DFT results

* otherwise clean AlN(10$\bar{1}$0), reaction Cl* + H* → HCl(g) (recombinative desorption) at two top atoms that face each other across a trough (Al-Cl and N-H), 1.23 nm² cell: r²SCAN+rVV10 (remark: its k-points omit Γ, so the gap may be too wide) vacuum-aligned highest occupied eigenvalue of the initial slab -5.84 eV, slab LUMO energy relative to vacuum before the reaction step -2.94 eV, energy of the slab's highest occupied state with respect to vacuum after reaction and desorption of any gaseous byproduct -5.83 eV, slab LUMO energy relative to vacuum after the reaction step (any gaseous product removed) -2.42 eV
* Si0.5Ge0.5(100)-(2×1), with one Cl on each dimer atom, etch step (*Ge)GeCl3 → *GeCl + GeCl2(g) (GeCl2 leaving; once the site has reacted with 2 HCl), at the Ge that starts bonded to Cl at 2.15, Cl at 2.15, Cl at 2.16 and Ge at 2.49 Å, whose 2.15 Å bond breaks, whose 2.49 Å bond breaks, 1.22 nm² cell: r²SCAN+rVV10 (remark: includes the strain of a crowded layer; its k-points omit Γ, so the gap may be too wide; one random arrangement of the alloy) pre-reaction highest occupied energy level of the slab with respect to vacuum -6.39 eV, lowest unoccupied level of the slab relative to the vacuum level before reaction -4.73 eV
* clean rutile GeO$_2$(110) surface, etch step Br2(g) → Br (on 1 Ge) + Br (on 1 O) (Br2 breaking its Br-Br bond), 1.07 nm² cell: r²SCAN+rVV10 (remark: sensitive to the slab's thickness) pre-reaction highest occupied energy level of the slab with respect to vacuum -8.28 eV, lowest unoccupied level of the slab relative to the vacuum level before reaction -6.02 eV, out-of-plane dipole change per cell with the reaction products still adsorbed (relative to the surface before reaction, positive outwards) 0.19 e Å
* hydroxylated α-Al$_2$O$_3$(0001) surface bearing 15.3 bridging OH per nm², reaction O-H* + O-Ta(OH)4* → (O)2Ta(OH)3* + H2O (condensation; following O-H* + TaCl5 → O-TaCl4* + HCl and then O-TaCl4* + H2O → O-TaCl3(OH)* + HCl and then O-TaCl3(OH)* + H2O → O-TaCl2(OH)2* + HCl and then O-TaCl2(OH)2* + H2O → O-TaCl(OH)3* + HCl and then O-TaCl(OH)3* + H2O → O-Ta(OH)4* + HCl; the grafted Ta is bonded to one O and two OH of the surface), 1.37 nm² cell: r²SCAN+rVV10 energy of the slab's highest occupied state with respect to vacuum after reaction and desorption of any gaseous byproduct -5.89 eV, slab LUMO energy relative to vacuum after the reaction step (any gaseous product removed) -1.17 eV, outward dipole moment change Δμ per cell after the reaction step, relative to the surface before it, excluding any gas-phase product 0.17 e Å
* Ge(110), with one H on each top Ge atom, etch step (*Ge)Ge(OH)3 + H2O(g) + NH3(g) → *GeH + Ge(OH)4(g) + NH3(g) (H2O breaking the last Ge-Ge back bond, with NH3 as the proton's relay; once the site has reacted with 2 H2O), 1.36 nm² cell: r²SCAN+rVV10 (remark: its k-points omit Γ, so the gap may be too wide; may include the relief of strain in an etched pit) slab HOMO energy vs. vacuum after reaction, with any gas-phase product removed -5.01 eV, lowest unoccupied energy level of the slab relative to vacuum after the reaction step and removal of any gaseous product -2.83 eV
* OH-terminated SiO$_2$(101) (α-cristobalite, single silanols, 4.9 OH nm⁻²), etch step (*O)SiF2(CH3) + HF(g) → *OH + SiF3(CH3)(g) (HF breaking the last Si-O back bond), 1.63 nm² cell: r²SCAN+rVV10 slab HOMO energy vs. vacuum after reaction, with any gas-phase product removed -8.30 eV, lowest unoccupied energy level of the slab relative to vacuum after the reaction step and removal of any gaseous product -1.59 eV, outward surface dipole change per cell from before to after the step, with any gas-phase product removed -0.13 e Å
* adsorbate-free MgO(100), etch step CF4(g) → CF3 (on 1 Mg and 1 O) + F (on 1 Mg), with the surface's Mg-O parted (CF4 breaking its C-F bond), 1.41 nm² cell: r²SCAN+rVV10 pre-reaction highest occupied energy level of the slab with respect to vacuum -5.46 eV, lowest unoccupied level of the slab relative to the vacuum level before reaction -1.39 eV, change in outward dipole moment per cell from the initial surface to the transition state -0.39 e Å
* (10$\bar{1}$0)-oriented GaN functionalized with a single NH$_2$ at every surface Ga site and a single H at every surface N site, reaction NH2* + MeOH → OMe* + NH3 (surface group's replacement), 0.99 nm² cell: r²SCAN+rVV10 vacuum-aligned highest occupied eigenvalue of the initial slab -5.08 eV, slab LUMO energy relative to vacuum before the reaction step -2.52 eV, change in outward dipole moment per cell from the initial surface to the transition state 0.07 e Å
* a-Si$_2$N$_2$O with coverages of 1.7 nm⁻² for NH$_2$, 3.4 nm⁻² for OH and 3.4 nm⁻² for NH, etch step (*O)SiF3 + H2O(g) → *OH + SiF3(OH)(g) (H2O breaking the last Si-O back bond; once the site has reacted with 2 HF; the site also has a dative bond to *NH2), at the Si that starts bonded to F at 1.64, F at 1.64, F at 1.67, N at 1.74 and O at 1.77 Å, whose 1.77 Å bond breaks, 1.18 nm² cell: r²SCAN+rVV10 (remark: one patch of a glass that a learned potential made; one site of one small amorphous model; the reference surface relaxed to a lower form; the surface is metastable, as it has a lower form) pre-reaction highest occupied energy level of the slab with respect to vacuum -5.84 eV, lowest unoccupied level of the slab relative to the vacuum level before reaction -1.37 eV
* 4H-SiC(11$\bar{2}$0):H surface, neutral S atom on C's site, 1.07 nm² cell: r²SCAN+rVV10 (remark: its k-points omit Γ, so the gap may be too wide) slab HOMO vs. E$_{vac}$ with sulfur in the second atomic layer -3.98 eV, lowest unoccupied state of the slab with S in the second layer from the surface, relative to E$_{vac}$ -2.85 eV, highest occupied level of the slab (with S in the third atomic layer, relative to vacuum) -3.12 eV, lowest unoccupied level of the slab (with S in the third atomic layer, relative to vacuum) -2.04 eV
* bare (110) face of InP, reaction H2S(g) → SH* + H* (dissociative adsorption; SH goes to the In atom and H to the P atom) at two top atoms that face each other across a trough (bare In and bare P), 1.47 nm² cell: r²SCAN+rVV10 (remark: its k-points omit Γ, so the gap may be too wide) vacuum-aligned highest occupied eigenvalue of the initial slab -5.61 eV, slab LUMO energy relative to vacuum before the reaction step -3.66 eV
* clean rutile SnO$_2$(110) surface, etch step *SnBr2 + HBr(g) → *SnBr2-Br + H (on 1 O) (HBr splitting its H-Br bond; once the site has reacted with 2 HBr), 1.29 nm² cell: r²SCAN+rVV10 (remark: sensitive to the slab's thickness) pre-reaction highest occupied energy level of the slab with respect to vacuum -7.25 eV, lowest unoccupied level of the slab relative to the vacuum level before reaction -6.29 eV
* bromine-passivated Si(100)-2×1 surface with one bromine atom on each dimer atom, etch step (*Si)2SiBr2 + F2(g) → (*Si)SiBr2F + *SiF (F2 breaking the Si-Si back bond; once the site has reacted with 1 Br2), 1.18 nm² cell: r²SCAN+rVV10 (remark: includes the strain of a crowded layer; its k-points omit Γ, so the gap may be too wide; one ligand starts as a bridge to another atom; other bonds change too) slab HOMO energy vs. vacuum after reaction, with any gas-phase product removed -5.96 eV, lowest unoccupied energy level of the slab relative to vacuum after the reaction step and removal of any gaseous product -4.34 eV
* 4H-SiC(0001), with one H on each top Si atom, etch step (*C)3Si• + CF4(g) → (*C)3SiF + CF3(g) (the dangling bond taking F from CF4), 0.98 nm² cell: r²SCAN+rVV10 (remark: on the hexagonally stacked one of this polytype's two terraces) pre-reaction highest occupied energy level of the slab with respect to vacuum -5.37 eV, lowest unoccupied level of the slab relative to the vacuum level before reaction -3.63 eV, change in outward dipole moment per cell from the initial surface to the transition state 0.11 e Å
* diamond(111), with one H on each top C atom, etch step (*C)2CH2 → the surface without it + CH2(g) (CH2 leaving; once the site has reacted with 1 H2), 0.88 nm² cell: r²SCAN+rVV10 (remark: its k-points omit Γ, so the gap may be too wide) pre-reaction highest occupied energy level of the slab with respect to vacuum -3.95 eV, lowest unoccupied level of the slab relative to the vacuum level before reaction -0.60 eV, slab HOMO energy vs. vacuum after reaction, with any gas-phase product removed -3.26 eV
* NH$_2$/NH-terminated β-Si$_3$N$_4$(0001) (6.0 and 6.0 nm⁻², respectively), reaction N-H* + GeH4 → N-GeH3* + H2 (first ligand exchange), 1.50 nm² cell: r²SCAN+rVV10 energy of the slab's highest occupied state with respect to vacuum after reaction and desorption of any gaseous byproduct -4.43 eV, slab LUMO energy relative to vacuum after the reaction step (any gaseous product removed) -0.66 eV, outward dipole moment change Δμ per cell after the reaction step, relative to the surface before it, excluding any gas-phase product -0.15 e Å